{"formula": "In4TeSe2S", "sg": "Pm", "xc": "HSE06+D3(BJ)", "hole mass (harmonic mean over directions) [m_e]": 0.275}
{"formula": "TiSn4S9Se", "sg": "Cm", "case": "sheet, 1 layer", "xc": "rVV10", "electron affinity [eV]": 5.97}
{"formula": "CaPtZnAl2", "sg": "I4mm", "case": "neutral O interstitial defect, 25-atom supercell, elemental reference states", "xc": "r²SCAN", "defect formation energy [eV]": -3.61}
{"formula": "ordered Mg0.5Hg0.5Se(110) surface", "sg": "I-42d", "case": "film thickness 4.2 Å", "xc": "HSE06", "theoretical smallest direct gap [eV]": 2.814}
{"formula": "Zr3InC", "sg": "Pm-3m", "case": "neutral B interstitial defect, 40-atom supercell, elemental reference states", "xc": "PET-MAD-S 1.6 (machine-learned potential)", "defect formation energy [eV]": 0.46}
{"formula": "TiPtCuAl", "sg": "F-43m", "case": "neutral Ti antisite on the Pt site, 32-atom supercell, elemental reference states", "xc": "HSE06", "remark": "doubtful: it includes the strain energy of another functional's geometry", "defect formation energy [eV]": 4.32}
{"formula": "Au7Zn2Ga2(010) surface", "sg": "Imm2", "case": "film thickness 18.5 Å", "xc": "r²SCAN", "density of states within about 0.2 eV of the Fermi level [states/eV per atom]": 0.272}
{"formula": "CoCu2", "sg": "Fm-3m", "case": "(111) surface, 15.6 Å film", "xc": "PBEsol", "work function [eV]": 4.92}
{"formula": "WFe2Al(110) surface", "sg": "P4/mmm", "case": "film thickness 12.1 Å", "xc": "BLYP", "density of states within about 0.2 eV of the Fermi level [states/eV per atom]": 1.009}
{"formula": "Sc3Hf3MnTeSe", "sg": "P-6", "xc": "HSE06", "density of states within about 0.4 eV of the Fermi level [states/eV per atom]": 0.513, "spin polarisation near the Fermi level [%]": -5.85, "largest spin moment on one atom [μB]": 2.852}
{"formula": "In5N2As2Sb(11-20) surface", "sg": "R3m", "case": "film thickness 4.0 Å", "xc": "PBEsol", "ionization energy [eV]": 5.13}
{"formula": "Heusler MnCo2Si", "sg": "Fm-3m", "case": "Ti substituting for Co, 1 in 16", "xc": "PBEsol+DMFT", "largest lasting moment of a d shell in the paramagnet [μB]": 3.305, "largest instantaneous moment of a d shell [μB]": 3.506}
{"formula": "Sr2SiO4", "sg": "Fddd", "case": "(010) surface, 7.6 Å film", "xc": "mTASK", "remark": "doubtful: the result may have an error that comes from the set-up or the analysis", "theoretical smallest direct gap [eV]": 4.723}
{"formula": "Sc3Ru2Co", "sg": "P4/mmm", "xc": "HSE06", "theoretical band gap [eV]": 0.00}
{"formula": "ordered Co3Si0.5Ge1.5", "sg": "Cm", "xc": "PBEsol", "volume [Å³/atom]": 12.1}
{"formula": "chalcopyrite MgSiP2", "case": "Ti incorporated on the Mg sublattice, 1 of 8 replaced", "xc": "PBEsol", "net spin moment of the cell [μB]": 1.932, "largest spin moment on one atom [μB]": 1.130}
{"formula": "1T-PdSe2", "sg": "P-3m1", "case": "ultrathin sheet, layer count 4", "xc": "rVV10", "density of states within about 0.2 eV of the Fermi level [states/eV per atom]": 0.432}
{"formula": "L21 ZrCu2In(110) surface", "case": "film thickness 6.7 Å", "xc": "r²SCAN", "surface energy [J/m2]": 1.59}
{"formula": "orthorhombic BaSi2", "case": "Tl incorporated on the Si sublattice (site 3 of 3), 1 of 16 replaced", "xc": "rSCAN", "remark": "doubtful", "theoretical widest gap near the Fermi level [eV]": 0.247, "experiment": "undoped BaSi2 (orthorhombic BaSi2 type, Pnma): band gap = 1.3 eV (300 K, indirect)"}
{"formula": "Ca3Ga2Ge2", "sg": "Immm", "case": "(010) surface, 6.7 Å film", "xc": "HSE06", "work function [eV]": 3.53}
{"formula": "Ba3Nb2S7", "sg": "I4/mmm", "case": "neutral Ba vacancy (12-fold site), 24-atom supercell, elemental reference states", "xc": "r²SCAN+SOC", "remark": "doubtful: it includes the strain energy of another functional's geometry", "defect formation energy [eV]": 5.59}
{"formula": "Ga3N2P(100) surface", "sg": "Imm2", "case": "film thickness 8.5 Å", "xc": "PBEsol", "electron affinity [eV]": 4.07}
{"formula": "Ba3Sr2CaPd3Ag3", "sg": "C2", "xc": "r²SCAN", "transverse speed of sound in a polycrystal [km/s]": 1.636, "elastic Debye temperature [K]": 174.0}
{"formula": "InAlO3", "sg": "R3", "xc": "HSE06", "theoretical widest gap near the Fermi level [eV]": 4.289, "theoretical gap between filled and empty levels [eV]": 4.289}